Calculated properties

NbN [#187], vacancy-mediated Bi diffusion, on N's site, paired with a vacancy of N by DFT (r2SCAN) (remark: not checked against measurements; an upper bound; activation energies built on it missed their lab check) → barrier to migration parallel to the (001) plane 4.25 eV, upper-bound activation energy for migration in three dimensions 4.85 eV, peak energy of the highest impurity–vacancy exchange step, measured from the most strongly bound impurity–vacancy pair 3.43 eV
gas-phase dissociative electron attachment e⁻ + Co(CO)(NO)(thf) → Co(NO)(thf)⁻ (as loosely held pieces) + CO, thf: tetrahydrofuran by B2GP-PLYP-D3(BJ)//ωB97X-D3(BJ) (remark: not checked against measurements) → thermodynamic threshold energy at 0 K 1.21 eV
c-Si (Fd-3m) at a substitutional V doping level of 7.7×10²⁰ cm⁻³ (atomic fraction 1.56%), periodic array of neutral dopants, at the undoped r2SCAN lattice, no spin-orbit coupling by LAK on r²SCAN geometries (remark: not checked against measurements) → computed center of gravity of the majority-spin in-gap impurity band relative to the valence-band maximum 0.07 eV, computed lowest energy of the dopant-induced majority-spin band in the gap, referenced to the top of the valence band 0.00 eV, computed majority-spin in-gap impurity band maximum above the valence band edge 0.15 eV, fractional occupation of the majority-spin impurity band in the band gap 51 %, fraction of the majority-spin in-gap impurity band localized on V 86 %, contribution from the neighbours of V to the impurity band in the band gap (majority spin) 2 %
a-InGaO (In:Ga = 2:1), O atom (neighbours Ga at 1.82 Å (which has 4 O), Ga at 1.93 Å (5 O), In at 2.09 Å (6 O); 2.7 Å from the defect) at an O vacancy holding one H (charge -1; as H on metal; the missing O was bonded to 1 In and 2 Ga; nearest metals Ga at 1.7 Å, Ga at 1.9 Å, In at 1.9 Å, In at 3.2 Å and In at 3.3 Å) by r²SCAN ΔSCF (remark: not checked against measurements; a learned potential made the glass; it may ionize in a larger cell; metals trap two of the electrons, and in HSE06 such forms are almost never as stable as charge +1; without the cell's charged background, about 0.2 eV higher per unit of positive charge) → O 1s core-level shift (CLS) from the mean O binding energy in the pristine film -0.01 eV
GaAs, complex of an As vacancy defect and S on the As site, net spin 0 μB at charge 0 and 1 μB at charge -1 by DFT (r2SCAN) (remark: the same atoms are lower as another defect; it has rearranged away from the named sites; from an extrapolated curve; such values missed their lab check) → E(q = 0, R_eq of q = -1) − E(q = 0, R_eq of q = 0) 0.28 eV
reaction MoH2(Cp)* → MoH(Cp)* + H* on Mo/Si-terminated tetragonal MoSi2(110) by r²SCAN+rVV10//rev-vdW-DF2 (remark: the same calculation in rev-vdW-DF2 missed its lab check) → activation energy from the adsorbed reactant 0.36 eV
Ir [#225], vacancy-mediated K diffusion, on Ir's site, paired with a vacancy of Ir by optB86b-vdW on r²SCAN geometries (remark: not checked against measurements) → migration energy for three-dimensional diffusion 2.46 eV, peak energy of the highest impurity–vacancy exchange step, measured from the most strongly bound impurity–vacancy pair 0.17 eV, solute–vacancy binding enthalpy at 0 K (positive when the pair is bound) 0.68 eV
dimerized Si0.5Ge0.5(100)-(2×1) with all dimer atoms singly capped by hydrogen, etch step (*Si)SiH3 + *Ge-H → *Si-*Ge + SiH4(g) (SiH4 leaving, with a neighbour's H; once the site has reacted with 2 H2), at the Si that starts bonded to H at 1.48, H at 1.49, H at 1.49 and Si at 2.35 Å, whose 2.35 Å bond breaks, 1.22 nm² cell by HSE06-D3(BJ)//r²SCAN+rVV10 (remark: r2SCAN+rVV10 missed its lab check on desorption; a better way to the gas may need less; may include the relief of strain in an etched pit; one random arrangement of the alloy) → energy required to desorb the volatile reaction product 0.33 eV